Computed values

At the hybrid DFT (HSE06) level, Cs₃IrF₆ in C2/m, No. 12 shows an enthalpy of formation of -2.41 eV/atom. At the DFT (r2SCAN) level, arsenic substituting for silicon (As_Si) (12-fold site) in Ti₁₀Si₇ in P3̄1m, No. 162 (1 in 14) shows an electronic density of states near the Fermi level (within about 0.4 eV) of 0.645 states/eV per atom. According to PET-MAD-S 1.6 (machine-learned potential), AlB₃PSb₂As in Pm, No. 6 has a V/N of 17.6 Å3/atom. According to mBEEF, Sn₄BiTe₅ in R3̄m, No. 166 has an electronic density of states near the Fermi level (within about 0.4 eV) of 0.450 states/eV per atom. At the HISS level, Rb₂TeO₄ in I4/mmm, No. 139 shows a computed largest spacing between adjacent energy levels near the Fermi level of 3.785 eV and a computed electronic gap between occupied and empty levels of 3.785 eV. At the hybrid DFT (HSE06) level, a neutral selenium vacancy (V_Se) in Cu₂CdSnS₃Se in Cm, No. 8 (32-atom cell, from the pure elements) (remark: doubtful: it includes the strain energy of another functional's geometry) shows a defect formation enthalpy ΔHf of 1.65 eV. According to PBEsol+DMFT, IrRh₅Al₈ in P2/m, No. 10 has a max. long-lived d moment (PM state) of 0.056 Bohr magnetons, a maximum equal-time d-shell moment of 1.120 Bohr magnetons and a QP mass enhancement of 1.042. According to r2SCAN+rVV10, MgYNiCu in F4̄3m, No. 216 has an electronic density of states near the Fermi level (within about 0.4 eV) of 0.642 states/eV per atom. At the DFT (r2SCAN) level, a neutral Bi vacancy in CsNa2Bi in R-3m (32-atom cell) (remark: doubtful) shows a total magnetization of the cell of 0.926 Bohr magnetons. At the DFT (r2SCAN) level, gold substituting for copper (Au_Cu) in CuAl₅ in P3̄m1, No. 164 (1 in 4) shows a substitutional energy of -0.40 eV. According to DFT-PBEsol, Ba₅Sr₂Au₂ in P3̄m1, No. 164 (remark: without LO-TO splitting) has a highest phonon wavenumber at q = 0 (without LO–TO splitting) of 94 1/cm. At the DFT (LDA) level, the (0001) facet of RuRh₃ in P6₃/mmc, No. 194 (8.6 Å film) shows a vacuum work function of 5.57 eV. According to hybrid DFT (HSE06), In₂S₂Te in I4₁md, No. 109 has a computed largest spacing between adjacent energy levels near the Fermi level of 2.451 eV and a computed electronic gap between occupied and empty levels of 2.451 eV. At the DFT (r2SCAN) level, a neutral copper vacancy (V_Cu) (site 2 of 4) in Cu₉Zn₂Ge in P4/mmm, No. 123 (48-atom cell, from the pure elements) (remark: doubtful: the cell may not be fully relaxed) shows a defect formation enthalpy ΔHf of 0.91 eV. According to DFT (r2SCAN), TiGe₃O₈ in Pmmm, No. 47 has a computed largest spacing between adjacent energy levels near the Fermi level of 1.825 eV and a computed electronic gap between occupied and empty levels of 1.825 eV. At the DFT (LDA) level, the (010) facet of TaWMo₂ in Immm, No. 71 (9.0 Å film) shows a vacuum work function of 4.89 eV. At the DFT (r2SCAN) level, the (110) facet of CoNi₃Cu₂ in P4mm, No. 99 (7.0 Å film) (remark: doubtful) shows a spin polarisation near the Fermi level of -70.60 %. At the DFT (r2SCAN) level, a neutral zinc vacancy (V_Zn) (site 2 of 3) in HgZn₅Te₆ in P4̄m2, No. 115 (24-atom cell) shows an average outward breathing displacement of the defect's nearest neighbours of -0.081 Å and a maximum host-atom displacement Δr_max of 0.127 Å. At the DFT (LDA) level, the (110) facet of ordered ScIn₀.₈Ga₀.₂ in P4/mmm, No. 123 (9.0 Å film) shows an electronic density of states near the Fermi level (within about 0.2 eV) of 1.006 states/eV per atom. According to DFT-PBEsol, selenium substituting for bromine (Se_Br) (2-fold site) in KBr₃ in R3̄m, No. 166 (1 in 24) has a substitutional energy of 1.48 eV. According to PET-OMAD-S (machine-learned potential), Cu2HgSnSe2Te2 in C2 has a VRH shear modulus G of 17.90 GPa, a Young's modulus E in the Hill approximation of 48.30 GPa and a Poisson's ratio (Hill) of 0.349. According to PET-OMAD-S (machine-learned potential), Au₂Ag₃Cu₂ in Cmmm, No. 65 has a lowest optical phonon frequency at Γ (imaginary shown as negative) of 40.50 1/cm. At the DFT (r2SCAN) level, the (110) facet of ZrPtZn₂ in F4̄3m, No. 216 (6.7 Å film) shows a mean distance to the closest neighbouring atom of 2.639 Å, a vertical distance between the film's topmost and bottommost nuclei of 5.502 Å and a minimum atomic pair distance r_min of 2.620 Å. At the DFT-PBEsol level, Ni8InSn2 in Immm (remark: without LO-TO splitting) shows a highest phonon wavenumber at q = 0 (without LO–TO splitting) of 266 1/cm.